[r²SCAN+rVV10] AcSbS3 (P21), nonmagnetic calculation: cell volume per atom = 25.9 Å3/atom
[r²SCAN] W3Sn2 (P4/mmm): cell volume per atom = 19.6 Å3/atom